Simulation summary

When the band of the rock of CH3 bonded to Si (the highest in wavenumber of 3 such; 3 modes per cell) at the reacting site before the step O-SiMe3* + BCl3 → O-BCl2* + SiMe3Cl (earlier: SiMe3(NMe2) binds at O-H and loses NMe2 as HNMe2) on OH-terminated α-cristobalite SiO₂(101) with 4.9 single Si-OH groups per nm² (slab model with a cell area of 1.6 nm²) is calculated with r²SCAN+rVV10 (remark: such values missed their lab check in r2SCAN+rVV10), the harmonic wavenumber of the band's lowest mode is 852 cm-1, the harmonic wavenumber of the band's highest mode is 874 cm-1, the harmonic wavenumber (as seen by a field normal to the surface) is 874 cm-1 and the harmonic wavenumber (as seen by a field parallel to the surface) is 856 cm-1.
We ran r²SCAN+rVV10 on the band of the scissor of NH2 bonded to Si (4 modes per cell) at the reacting site after the step N-H* + HfCl4 → N-HfCl3* + HCl on β-phase Si₃N₄ (10-10) surface with areal densities of 4.5 NH₂/nm² and 4.5 NH/nm² (slab model with a cell area of 1.3 nm²) (remark: such values missed their lab check in r2SCAN+rVV10; the product may have lower forms) and found that its harmonic wavenumber of the band's lowest mode is 1558 cm-1, its harmonic wavenumber of the band's highest mode is 1582 cm-1, its harmonic wavenumber (as seen by a field normal to the surface) is 1580 cm-1 and its harmonic wavenumber (as seen by a field parallel to the surface) is 1571 cm-1.